Calculated properties

## reaction Ru(EtCp)* + O* → Ru* + cyclo[C(CH2CH3)(O)CHCHCHCH]* on Ru(0001)
optB88-vdW//rev-vdW-DF2 results
remark: the same calculation in rev-vdW-DF2 missed its lab check; only an estimate, as no saddle converged
activation barrier from the separately adsorbed reactants: 2.34 eV

## gas-phase reaction SbCl3(OH2) → SbCl3 + H2O
r2SCAN-D4//PBE0-D3(BJ) results
remark: not checked against measurements; a ligand is only loosely held
bond dissociation enthalpy at 298 K: 30.7 kJ/mol

## clean NiAl(110) surface, N atom (bonded to 2 C, and to Al of the surface) of intact adsorbed pyridine, θ = 1.08 nm⁻²
r2SCAN+rVV10 results
bond length N-C: 1.34 Å
bond length N-Al (to the surface): 2.08 Å
height above the adsorbate-free surface's top heavy atom: 2.3 Å

## amorphous InGaZnO4, Ga atom (bonded to 4 O; 3.94 Å from the defect) at interstitial H (charge +1; as a hydroxyl; nearest metals Zn at 2.4 Å, In at 2.7 Å, In at 2.9 Å, Zn at 2.9 Å and In at 2.9 Å)
r2SCAN results
remark: not checked against measurements; a learned potential made the glass; includes a lasting rearrangement of the glass; without the cell's charged background, about 0.2 eV higher per unit of positive charge; with the core hole its sign may differ
initial-state Ga 1s binding-energy shift (relative to its element's mean in the defect-free film): 0.18 eV
initial-state Ga 1s binding-energy shift (relative to the same atom without the defect): -0.01 eV

## amorphous In-Ga-Zn oxide (In:Ga:Zn = 4:1:1), O atom (bonded to 3 In at 2.06 to 2.18 Å), defect-free, quenched sample 1
r2SCAN with semicore states results
remark: such values missed their lab check; a learned potential made the glass
quadrupole coupling C_Q of ¹⁷O: 5.73 MHz

## amorphous mixed oxide of indium, gallium and zinc in the atomic proportions 3:1:1, O atom (bonded to 1 In, 1 Ga and 1 Zn; 2.43 Å from the defect) at interstitial H (charge -1; as a hydroxyl; nearest metals Zn at 2.3 Å, Zn at 2.5 Å, In at 2.5 Å, In at 2.8 Å and Ga at 3.0 Å)
r2SCAN results
remark: such values missed their lab check; a learned potential made the glass; metals trap two of the electrons, and in HSE06 such forms are almost never as stable as charge +1; includes a lasting rearrangement of the glass
quadrupole coupling C_Q of ¹⁷O: -3.71 MHz
field-gradient asymmetry η: 0.67

## vacant O site near the junction of HfO<sub>2</sub> with the (001) surface of Si, 1.0 Å into the amorphous HfO2 from interface 2, the lower (001) face of Si against HfO2, at a site bonded to 1 Hf + 1 Si
HISS results
remark: one site in one model; a lower structure may be missing; the same calculation in HSE06 missed its lab check
transition level above valence band of Si (+2/+1): 0.07 eV

## e + Si<sub>2</sub>H<sub>5</sub>(NiPr<sub>2</sub>) → SiH<sub>3</sub> + SiH<sub>2</sub>(NiPr<sub>2</sub>)+ + 2e (dissociative ionization, gas phase), parent molecule: (diisopropylamino)disilane
ωB97M-V//ωB97X-D3(BJ) results
remark: not checked against measurements
thermochemical threshold energy at 0 K: 9.09 eV

## gas-phase dissociation MnMe → Mn + CH3
B2GP-PLYP-D3(BJ)//ωB97X-D3(BJ) results
remark: not checked against measurements; a ground state's spin is unsure
bond dissociation energy at 0 K: 1.22 eV

## tin-alloyed rutile TiO<sub>2</sub> containing 3 Sn in place of Ti per 8 formula units, one special quasirandom structure, stress-free
HSE06 on r2SCAN+rVV10 geometries results
remark: not checked against measurements
energy relative to 0.625 rutile TiO2 + 0.375 rutile SnO2: 80.6 meV per formula unit

## wz-Al<sub>0.67</sub>Sc<sub>0.33</sub>N with a cation-site B concentration of 16.7%, (0001) film, -3% biaxial strain, one Al<sub>24</sub>Sc<sub>16</sub>B<sub>8</sub>N<sub>48</sub> SQS
r2SCAN+rVV10 results
effective coordination number of N: 2.9
mean bond length of N: 1.777 Å

## hydroxylated monoclinic ZrO2(-111), with 4.5 bridging OH per nm², tricarbonyl(trimethylenemethane)ruthenium adsorbed on a full inhibitor layer of butanal (bound by butanal + H* → C4H9O*; 3.0 per nm²), less one molecule per cell,, 1.33 nm² cell, gas at 10 Pa
transition-state theory on optB88-vdW//r2SCAN+rVV10 results
remark: not checked against measurements; with estimated vibrations
log10 of the equilibrium fractional coverage by the intact molecule, ignoring reactions (250 °C): -3.8

## bare (111)-oriented copper surface, intact adsorbed BBr3, θ = 1.14 nm⁻²
r2SCAN on r2SCAN+rVV10 geometries results
remark: at best metastable, as a reacted form is lower
work function with the adsorbate: 4.70 eV

## clean TiN(100) surface, reaction [C2H5O]* + Ru(PhEt)(Et-chd) → [C2H5O]Ru(PhEt)* + Et-chd (Ru(PhEt)(Et-chd) = (1-ethyl-1,4-cyclohexadiene)(ethylbenzene)ruthenium) at a full inhibitor layer of ethanol (bound by EtOH → C2H5O* + ½ H2; 6.7 per nm²), less one molecule per cell,, 1.78 nm² supercell
r2SCAN+rVV10 results
remark: not checked against measurements; from a constrained structure, not a true saddle
transition-state energy (relative to the separated reactants): 3.35 eV

## the gas-phase oxidative addition Ni(CO)3 + CH3CH2I → Ni(C2H5)I(CO)3
PBE0-D3(BJ)//ωB97X-D3(BJ) results
remark: the same calculation in ωB97M-V missed its lab check on transition metals' reaction enthalpies; the path may end in a higher isomer of the product
reaction enthalpy at 298 K: -6.9 kJ/mol

## clean molybdenum (110) versus OH-terminated amorphous HfO<sub>2</sub> (6.7 OH/nm²), initial uptake of MoCl5 after the inhibitor butanal (100 Pa; a full layer wherever it stays), at 10 Pa precursor
transition-state theory on rev-vdW-DF2//r2SCAN+rVV10 (no better than guessing on published processes) results
remark: this method missed its lab check on sticking probabilities; first steps on ideal surfaces, not a film's selectivity; one patch of a glass that a learned potential made; the limits are for a further step that takes 1 s or no time; this approach missed its lab check on selectivity; uptake on HfO2 is rough; uptake on Mo(110) is rough
lower limit of log10 of the uptake rate on Mo(110) over that on HfO2 (400 °C): -9.1
lower limit of log10 of the uptake rate on Mo(110) over that on HfO2 (550 °C): -10.7
upper limit of log10 of the uptake rate on Mo(110) over that on HfO2 (400 °C): -5.4
upper limit of log10 of the uptake rate on Mo(110) over that on HfO2 (550 °C): -5.2

## amorphous mixed oxide of indium, gallium and zinc in the atomic proportions 1:2:1, Ga atom (bonded to 4 O; 3.20 Å from the defect) at interstitial H (charge +1; as a hydroxyl; nearest metals In at 2.7 Å, Ga at 2.9 Å, In at 2.9 Å, Ga at 3.2 Å and Ga at 3.3 Å)
r2SCAN results
remark: not checked against measurements; a learned potential made the glass; includes a lasting rearrangement of the glass; without the cell's charged background, about 0.2 eV higher per unit of positive charge; with the core hole its sign may differ
initial-state Ga 1s binding-energy shift (relative to its element's mean in the defect-free film): 0.29 eV
initial-state Ga 1s binding-energy shift (relative to the same atom without the defect): -0.01 eV

## SiMe3Cl adsorbed on fluorinated rutile TiO2(110), with 5.2 terminal F and 5.2 bridging F per nm², 0.87 intact molecules per nm²
ωB97M-V//r2SCAN+rVV10 results
remark: not checked against measurements; depends on the slab's thickness; the surface is metastable, as it has a lower form
adsorption energy (negative if bound): -0.41 eV

## gas-phase reaction Y(MeCp)3 + H2O → Y(MeCp)2(OH) + MeCpH
r2SCAN-D4//PBE0-D3(BJ) results
remark: not checked against measurements
reaction enthalpy at 298 K: 10.2 kJ/mol

## bare WC(0001), ending in W, reaction [C6H5N]H* + Ru(EtCp)2 → [C6H5N]Ru(EtCp)* + EtCpH (Ru(EtCp)2 = bis(ethylcyclopentadienyl)ruthenium) at a full inhibitor layer of aniline (bound by aniline → C6H6N* + ½ H2; 3.4 per nm²), 0.88 nm² supercell
r2SCAN+rVV10 results
reacting H-C distance at the transition state: 1.33 Å
reacting Ru-N distance at the transition state: 2.11 Å
reacting N-H distance at the transition state: 1.35 Å
reacting Ru-C distance at the transition state (shortest of 5): 2.13 Å
reacting Ru-C distance at the transition state (longest of 5): 3.19 Å

## XeF<sub>2</sub>/Si(100)-(2×1)-F (one F bonded to each dimer atom), coverage 0.85 per nm², reacted: split into Xe (unbound) and 2 × F (on Si), 2 Xe-F bonds opened
HSE06-D3//r2SCAN+rVV10 results
remark: not checked against measurements; other products may be lower
reactive adsorption energy from the gas (negative if exothermic): -7.10 eV

## Er-doped layered hexagonal AlN (50% of cation sites, layers held flat), σ = 0, single SQS configuration, Al<sub>24</sub>Er<sub>24</sub>N<sub>48</sub>
r2SCAN+rVV10 results
mean Bader charge of Al: 2.48 e
mean Bader charge of Er: 1.90 e
mean Bader charge of N: -2.19 e

## aqueous [MoO3(C2O4)(H2O)]²⁻, octahedral, singlet, ligand bound by 2 carboxyl O; ligand, in any protonation state: oxalate
ωB97M-V/SMD//B3LYP-D4 with 12 explicit outer waters results
total intrinsic atomic orbital charge on the outer waters: -0.33 e

## wurtzite GaN with Lu on 33.3% of the cation sites, (0001) film at 0% biaxial strain, one quasi-random Ga32Lu16N48 cell
r2SCAN results
remark: the same calculation in r2SCAN+rVV10 missed its lab check
optical permittivity perpendicular to c: 5.79
optical permittivity along c: 5.93